DFT results

Within r²SCAN, Al at the Σ5 (310)[001] symmetric tilt grain boundary in fcc Ir (substituting for Ir 0.6 Å from the boundary plane, one solute atom per 0.94 nm²) (remark: this method missed its lab check) is found to have an energy of the segregated solute minus that of the solute on a substitutional site in bulk Ir of 0.14 eV.

An O atom (in C8H10O2Ru; bonded to C, and to Ti of the surface; O-C 1.20 Å, O-surface Ti 2.22 Å) of the adsorbed product of the step Ru(dmbd)(CO)3 → Ru(dmbd)(CO)2* + CO* (dmbd = 2,3-dimethylbutadiene) on bare TiN(100) surface (θ = 0.86 nm⁻²) was studied in RPBE ΔSCF on r²SCAN+rVV10 geometries (remark: its lab check passed, but had no case like this; the product may have lower forms), where its binding energy of the O 1s photoemission line (zero at the Fermi level, calibrated using one measured line) equals 532.24 eV.